Simulation summary

Calculations on an Ga3≡N• dangling bond near the Al2O3/Al0.25Ga0.75N(0001) interface (1.0 Å into the Al0.25Ga0.75N from interface 2, the N face, (000-1), of Al0.25Ga0.75N against Al2O3, total charge 0, reaction: N• + H2 → N-H + H) with LC-ωPBE (remark: one path at one site in one model; a doubtful saddle; no saddle lies above both ends; not checked against measurements) yield an activation energy of the forward reaction of 0.00 eV and an activation energy of the reverse reaction of 0.65 eV.
Calculations on the gas-phase reaction SiCl3N(C(CH3)(NCH(CH3)2))(CH(CH3)2) → CH3CH(CH3)NC(CH3)NC(CH3)CH3 + SiHCl3 with PBE0-D3(BJ) (remark: not checked against measurements) yield a molar enthalpy of reaction at 298 K of 177.1 kJ/mol and a reaction entropy at 298 K and 1 bar of 210 J/(mol K).
Calculations on the etch step (*O)SiF3 + CH3F(g) → *OCH3 + SiF4(g) (CH3F breaking the last Si-O back bond; once the site has reacted with 2 HF) on hydroxylated α-cristobalite SiO2(101) (4.9 OH/nm², single silanols) (A_cell = 1.63 nm²) with HSE06-D3(BJ)//r²SCAN+rVV10 with a ωB97M-V cluster correction (remark: r2SCAN+rVV10 missed its lab check on barriers; a higher saddle may lie on the way; the saddle covers only a later part of the step) yield an intrinsic activation barrier (referenced to the adsorbed reactants) of 2.66 eV and an ETS (relative to separated reactants) of 2.31 eV.
With PBEsol ΔSCF on r²SCAN+rVV10 geometries, we obtain for an N atom (bonded to 2 C and Ta; N-C 1.44 to 1.46 Å, N-Ta 2.05 Å) of intact adsorbed Ta(NMe2)5 on bare TiN (100) substrate (at a coverage of 0.86/nm²) (remark: not checked against measurements; the hole is probably overscreened in this small cell) a core-level N 1s binding-energy shift (relative to N bonded to 2 C and Ta in gaseous Ta(NMe2)5, 1.45, 1.45 and 2.04 Å from its heavy neighbours, after adding the adsorbate-free surface's work function) of -1.33 eV.
Calculations on a Si dangling bond (backed by two Si and one Ge, a model of the Pb1 centre) near the interface of SiO2 on Si0.75Ge0.25(001) pseudomorphic to Si (1.0 Å into the Si0.75Ge0.25 from interface 1, total charge +1, reaction: Si-H → bare Si + H in a nearby bond) with r²SCAN (remark: one path at one site in one model; only H's modes are counted; the same calculation in HSE06 missed its lab check) yield a zero-point energy correction to the forward activation energy, with hydrogen of -0.067 eV, a zero-point energy correction to the forward activation energy, with deuterium of -0.047 eV, a ΔZPE of the reverse barrier with hydrogen of -0.060 eV, a ΔZPE of the reverse barrier with deuterium of -0.042 eV, a ZPE correction to the reaction energy (H) of -0.007 eV and a zero-point energy contribution to ΔE of reaction, with deuterium of -0.005 eV.
With r²SCAN, we obtain for a Ga atom (bonded to 5 O; 3.39 Å from the defect) at interstitial H (charge -1; as H on metal; nearest metals Ga at 1.7 Å, Zn at 1.7 Å, Ga at 3.0 Å, In at 3.3 Å and Ga at 3.4 Å) in a-InGaZnO4 (remark: such values missed their lab check; a learned potential made the glass; the structure isn't a minimum in HSE06; usually not the lowest form at this charge) a ⁷¹Ga quadrupole coupling C_Q (eQV_zz/h) of 25.1 MHz and a quadrupolar asymmetry of 0.21.
Calculations on the reaction CO* → C* + O* on Si-terminated tetragonal WSi2(112) with harmonic transition-state theory on rev-vdW-DF2 (remark: this method missed its lab check on barriers; the surface itself rearranges) yield a log10(kf/s⁻¹) at 200 °C of 3.2, a log10(kf/s⁻¹) at 300 °C of 4.7, a log10(kf/s⁻¹) at 400 °C of 5.8, a common logarithm of the rate constant of the back reaction in s⁻¹ per site, at 300 °C and unit coverages of -0.7 and a common logarithm of the reaction probability per molecule striking the surface from the gas at 300 °C of -4.3.
Calculations on Al-doped rutile TiO2 with 2 Al replacing Ti and 1 O vacancy per 8 formula units (fully strained (100) epilayer on RuO2, lowest-energy configuration sampled, SG Cm) with LDA (remark: not checked against measurements; functionals give different space groups) yield a strain energy with respect to the stress-free structure of 70.3 meV per formula unit, a mean biaxial stress (negative if compressive) of 7.0 GPa, an in-plane epitaxial strain applied through basal lattice constant a (positive for tension) of -1.63 % and a c-parameter misfit strain imposed on the film plane (+ tensile, − compressive) of 5.13 %.
Calculations on the gas-phase reaction GeH3(CF3) → GeH2 + CHF3 with PBE0-D3(BJ) (remark: the same calculation in ωB97M-V missed its lab check) yield a one-step enthalpic barrier at 298 K of 244.4 kJ/mol and a Δ‡S (one step, 298 K, 1 bar) of 11 J/(mol K).
With r²SCAN, we obtain for an added oxygen atom in amorphous Ta4N5 (mean over cells, most stable site half filled in equilibrium with ideal triplet O2 gas) (remark: not checked against measurements; a most stable site has a host atom moved to another place, and a lower one may have been missed; a learned potential made the glass) a lg(p_gas/bar) at 25 °C of -139.1, a lg(p_gas/bar) at 100 °C of -109.2 and a lg(p_gas/bar) at 400 °C of -56.4.
With PBEsol on HSE06 geometries, we obtain for a Ni atom occupying a Si lattice site in 4H-silicon carbide (space group #186) (4H crystal, hexagonal (h) silicon lattice site, Q = +1, electron spin 1/2, roughly Cs defect geometry) a total carbon spin population of 0.47 electrons, a total nickel spin population of 0.42 electrons and a total silicon spin population of 0.11 electrons.
Calculations on the Zn⁺ + OAc⁻ ion-pair channel in electron collisions with gas-phase Zn(OAc) with PBE0-D3(BJ)//ωB97X-D3(BJ) (remark: not checked against measurements) yield a 0 K thermochemical threshold energy of 8.25 eV.